Calculated properties

According to r²SCAN, a dilute W dopant in C54 TiSi₂ in Fddd, No. 70 (remark: it replaces Ti; with a chemical potential of -1.59 eV for the replaced atom) has a heat of solution from its element of -1.04 eV.
According to r²SCAN, a dilute Ga dopant in Mo (remark: it replaces Mo) has a heat of solution from its element of -0.19 eV, a heat of solution at saturation of 0.56 eV, a change of volume of -1.4 Å³ per solute atom and a strongest binding with a neighbouring vacancy of 0.20 eV.
According to r²SCAN, a dilute B dopant on a Si site in tetragonal V₅Si₃ in I4/mcm, No. 140 (remark: with a chemical potential of -1.19 eV for the replaced atom) has a heat of solution from its element of -0.99 eV.
According to r²SCAN, a dilute Cu dopant in tetragonal V₅S₄ in I4/m, No. 87 (remark: it replaces S; with a chemical potential of -2.64 eV for the replaced atom) has a heat of solution from its element of 1.33 eV.
According to r²SCAN, a dilute Al solute in CeZn3 in Pnma (remark: it replaces Zn; with a chemical potential of -0.3 eV for the replaced atom) has a heat of solution from its element of -0.70 eV.
At the r²SCAN level, a dilute Ru dopant in triclinic Ti₄GeSi₇ in P1̄, No. 2 (remark: it replaces Si; with a chemical potential of -0.05 eV for the replaced atom) shows a heat of solution from its element of -0.05 eV.
At the r²SCAN level, a dilute Pd dopant in bcc Cr (remark: it replaces Cr) shows a heat of solution from its element of 0.44 eV, a heat of solution at saturation of 0.74 eV, a change of volume of 7.6 Å³ per solute atom and a solute moment of 0.5 μB.
According to r²SCAN, a dilute Sn solute in La9Ru4In5 in I4/mmm (remark: it replaces In; with a chemical potential of -0.9 eV for the replaced atom) has a heat of solution from its element of -1.43 eV.
According to r²SCAN, a dilute Bi solute in TiRu3O8 in Immm (remark: it replaces Ru; with a chemical potential of -1.38 eV for the replaced atom) has a heat of solution from its element of -0.36 eV.
According to r2SCAN+rVV10, a dilute Ag dopant in hexagonal Sb₂Te in P3̄m1, No. 164 (remark: it replaces Sb; with a chemical potential of 0.0 eV for the replaced atom) has a heat of solution from its element of -0.16 eV.
According to r²SCAN, a dilute vanadium dopant on a Fe site in tetragonal Fe₂B in I4/mcm, No. 140 (remark: with a chemical potential of -0.19 eV for the replaced atom) has a heat of solution from its element of -0.27 eV.
According to r²SCAN, a dilute Al dopant in orthorhombic LaRhSn₂ in Cmcm, No. 63 (remark: it replaces Sn; with a chemical potential of -0.56 eV for the replaced atom) has a heat of solution from its element of -0.66 eV.